Calculated properties

With HSE06 hybrid DFT, we obtain for Li2Ga2SeS3 [C2] (remark: doubtful: it includes the strain energy of another functional's geometry) a ΔE_mix vs. I4̄2d LiGaS₂ and I4̄2d LiGaSe₂ of 3.733 meV/atom.

With HSE06 hybrid DFT, we obtain for LiGaSeS [I212121] (remark: doubtful: it includes the strain energy of another functional's geometry) a ΔE_mix vs. I4̄2d LiGaS₂ and I4̄2d LiGaSe₂ of 5.418 meV/atom.